r²SCAN+rVV10 run on initially clean β-Si3N4(10-10) with 1.5 N/nm² replaced by Br (3 Br per N), 1.32 nm² cell (remark: a rebuilt layer, which a real surface needn't reach; from a provisional projection) finished: mean Br-Si ICOHP (added Br bonded to 1 Si) = -7.27 eV, mean Br-Si bond order ICOBI (added Br bonded to 1 Si) = 0.95